First-principles data

V8FeCoZn2 (I4/mmm) was studied in PET-OMat-S (machine-learned potential), where its volume equals 13.2 Å³ per atom. Within mTASK, Rb4BeAsP (R3m) (on the lattice of Cs4BeAsP) is found to have a hole mass (harmonic mean over directions) of 3.469 m_e. Ca2MgO2I2 (C2/m) was studied in r²SCAN, where its onset of strong absorption (10 per μm) equals 4.896 eV, its reflectance at 589 nm equals 12.17 %, its refractive index at 589 nm equals 2.071, its extinction coefficient at 589 nm equals 0.000, its refractive index at 193 nm equals 2.787 and its extinction coefficient at 193 nm equals 1.468. Within r²SCAN, O3-NaScO2 (R-3m) (+6.75% shear strain between [0001] and [1-100]) is found to have a mean distance to the nearest neighbour of 2.162 Å, a shortest distance from Sc to its first shell of neighbours of 2.116 Å and a longest distance from Sc to its first shell of neighbours of 2.145 Å. BaPtPb (P213) was studied in LAK, where its calculated band gap equals 0.00 eV. Within HSE12s, Gd2Zn2In (P4/mbm) (on the lattice of Gd2Cu2In) is found to have a density of states within about 0.2 eV of the Fermi level of 0.505 states/eV per atom, a spin polarisation near the Fermi level of -4.42 % and a largest spin moment on one atom of 7.299 μB. Within LDA, In2Te3 (Fmm2) is found to have a density of states within about 0.2 eV of the Fermi level of 0.364 states/eV per atom. Within SevenNet-0 (machine-learned potential), Ga4Al3PAs6 (R3m) (remark: without LO-TO splitting) is found to have a top optical phonon of 355 cm⁻¹.